According to r2SCAN, orthorhombic Co2Ge2H3La3O (space group Imm2) has an E_form of -1.10 eV atom⁻¹.
According to r2SCAN, Fe5CoNi4 (space group P4/m) has an E_form of -0.08 eV atom⁻¹.
According to r2SCAN, hexagonal dysprosium zirconium boride DyZrB4 (space group P6/mmm) has an E_form of -0.87 eV atom⁻¹.
At the r2SCAN level, La2BiO2 (space group Ibam) shows an E_form of -2.94 eV atom⁻¹.
At the r2SCAN level, rhombohedral scandium aluminum oxide Sc3AlO6 (space group R-3) shows an E_form of -3.72 eV atom⁻¹.
At the HSE06 level, cubic AuBaO6TaTi (space group F-43m) shows an E_form of -2.46 eV atom⁻¹.
According to HSE06+D3, monoclinic As2BaGe (space group C2/c) has an E_form of -0.73 eV atom⁻¹.
At the r2SCAN+rVV10 level, β-arsenic telluride (space group R-3m) shows an E_form of 0.01 eV atom⁻¹. In experiments on As2Te3 (monoclinic, C2/m), the formation enthalpy is -37.7 kJ/mol, or -0.0781 eV/atom (298.15 K).
At the r2SCAN level, trigonal La3AuIn2 intermetallic (space group P-3m1) shows an E_form of -0.66 eV atom⁻¹.
At the r2SCAN+rVV10 level, tetragonal ordered In0.5Al0.5S (space group I4/mcm) shows an E_form of -0.93 eV atom⁻¹.
At the r2SCAN level, tetragonal Ga2Ge2Ir2OsZn (space group P-4n2) shows an E_form of -0.28 eV atom⁻¹.
According to PBEsol, BaTc2B2 (space group I4/mmm) has an E_form of -0.05 eV atom⁻¹.
At the r2SCAN level, tetragonal lithium calcium oxide Li2CaO (space group P4/nmm) shows an E_form of -1.58 eV atom⁻¹.
According to r2SCAN+U, orthorhombic radium uranium oxide RaUO4 (space group Pbcm) has an E_form of -3.36 eV atom⁻¹.
According to HSE06, tetragonal sodium nickel carbide Na2NiC6 (space group P4/mmm) has an E_form of 0.77 eV atom⁻¹.
According to r2SCAN, cubic strontium molybdate(IV) (space group Pm-3m) has an E_form of -2.65 eV atom⁻¹. Experimentally, it has a formation enthalpy of -306 kcal/mol (298 K).